Crystal & Symmetry & Functional & Theoretical band gap [eV] \\
\hline
As2 Mg2 Ni1 & P6$_{3}$/mmc & DFT-r2SCAN & 0.00 \\
Ca4CmO(BO3)3 & Cm & DFT-HSE06 & 5.61 \\